DFT results

At the transition-state theory on r²SCAN+rVV10 level, the reaction O-H* + MoOF4 → O-MoF4(OH)* on OH-terminated amorphous SiO2 (4.1 OH nm⁻²) (lateral cell area 1.45 nm², under 10 Pa of gas) (remark: this method missed its lab check on sticking probabilities; one patch of a glass that a learned potential made; the product can fall back, so it assumes a further step that takes 1 s; the slab has a lower form; with estimated vibrations) shows a lg(r_net / s⁻¹) per site, competing pathways excluded, T = 150 °C of -8.9, a lg(r_net / s⁻¹) per site, competing pathways excluded, T = 250 °C of -9.9, a lg(r_net / s⁻¹) per site, competing pathways excluded, T = 350 °C of -10.5 and a lg(r_net / s⁻¹) per site, competing pathways excluded, T = 450 °C of -11.0.